Calculated properties

formula & system & functional & remark & result \\
\hline
bare monoclinic HfO2(-111) & ordered monolayer of the thiol C6H6S (R-SH → RS* + H*, R = phenyl, H* on a surface anion) & r2SCAN+rVV10 on rev-vdW-DF2 geometries & not checked against measurements; a small difference, which magnifies errors; at one density or more, protons moved, so the layer isn't quite the equation's product & reaction energy ΔE$_r$ per molecule inserted into the monolayer (from 2.29 to 4.58 molecules/nm², negative if downhill) -0.7 eV \\
pristine Cu(100) & inhibitor layer of (dimethylamino)trimethylsilane (bound by SiMe3(NMe2) → SiC5H14N* + ½ H2), 1.01 nm² of surface per supercell & RPBE//r2SCAN+rVV10 & r2SCAN+rVV10 missed its lab check on layers' densities and losses; its electronic state is in doubt; the full layer is unfavourable at 200 °C and 100 Pa & reaction energy per newly adsorbed molecule as the surface density rises from 2 to 3 molecules/nm² 3.11 eV \\
pristine W(110) & inhibitor layer of butyltrihydroxysilane (bound by Si(nBu)(OH)3 → SiC4H11O3* + ½ H2), 1.48 nm² of surface per supercell & optB88-vdW//r2SCAN+rVV10 & r2SCAN+rVV10 missed its lab check on layers' densities and losses & reaction energy per newly adsorbed molecule as the surface density rises from 0 to 0.7 molecules/nm² -2.44 eV; reaction energy per newly adsorbed molecule as the surface density rises from 0.7 to 1.3 molecules/nm² -2.65 eV; reaction energy per newly adsorbed molecule as the surface density rises from 1.3 to 2 molecules/nm² -2.69 eV; reaction energy per newly adsorbed molecule as the surface density rises from 2 to 2.7 molecules/nm² -2.72 eV; reaction energy per newly adsorbed molecule as the surface density rises from 2.7 to 3.4 molecules/nm² -2.91 eV; reaction energy per newly adsorbed molecule as the surface density rises from 3.4 to 4 molecules/nm² -3.26 eV \\
amorphous Al2O3 with 7.2 OH per nm² & inhibitor layer of butanal (bound by butanal → C4H8O*), 1.11 nm² cell & rev-vdW-DF2//r2SCAN+rVV10 & r2SCAN+rVV10 missed its lab check on layers' densities and losses; one patch of a glass that a learned potential made; the slab has a lower form; this layer may not form & reaction energy per newly adsorbed molecule as the surface density rises from 0 to 0.9 molecules/nm² -0.64 eV; reaction energy per newly adsorbed molecule as the surface density rises from 0.9 to 1.8 molecules/nm² -0.74 eV; reaction energy per newly adsorbed molecule as the surface density rises from 1.8 to 2.7 molecules/nm² -0.35 eV; reaction energy per newly adsorbed molecule as the surface density rises from 2.7 to 3.6 molecules/nm² -0.71 eV; reaction energy per newly adsorbed molecule as the surface density rises from 3.6 to 4.5 molecules/nm² -1.05 eV; reaction energy per newly adsorbed molecule as the surface density rises from 4.5 to 5.4 molecules/nm² 0.91 eV \\
model SiOCH: methylated a-SiO$_2$, 2.8 Si-CH$_3$ nm⁻², 1.4 OH nm⁻² & inhibitor layer of ethanol (bound by EtOH → C2H5O* + H*, opening a bond of the surface), 1.45 nm² of surface per supercell & rev-vdW-DF2//r2SCAN+rVV10 & r2SCAN+rVV10 missed its lab check on layers' densities and losses; one patch of a glass that a learned potential made; sensitive to the site; the slab may have a lower form; this layer may not form & reaction energy per newly adsorbed molecule as the surface density rises from 0 to 0.7 molecules/nm² -1.25 eV; reaction energy per newly adsorbed molecule as the surface density rises from 0.7 to 1.4 molecules/nm² -0.94 eV; reaction energy per newly adsorbed molecule as the surface density rises from 1.4 to 2.1 molecules/nm² -0.52 eV; reaction energy per newly adsorbed molecule as the surface density rises from 2.1 to 2.8 molecules/nm² -0.43 eV; reaction energy per newly adsorbed molecule as the surface density rises from 2.8 to 3.4 molecules/nm² -0.74 eV; reaction energy per newly adsorbed molecule as the surface density rises from 3.4 to 4.1 molecules/nm² -0.44 eV \\
bare (100) face of TiN & inhibitor layer of butanethiol (bound by BuSH → C4H9S* + ½ H2), 1.78 nm² of surface per supercell & RPBE//r2SCAN+rVV10 & r2SCAN+rVV10 missed its lab check on layers' densities and losses; its electronic state is in doubt & reaction energy per newly adsorbed molecule as the surface density rises from 3.9 to 4.5 molecules/nm² -0.09 eV; reaction energy per newly adsorbed molecule as the surface density rises from 4.5 to 5 molecules/nm² 0.86 eV; reaction energy per newly adsorbed molecule as the surface density rises from 5 to 5.6 molecules/nm² 1.21 eV; reaction energy per newly adsorbed molecule as the surface density rises from 5.6 to 6.2 molecules/nm² 1.36 eV \\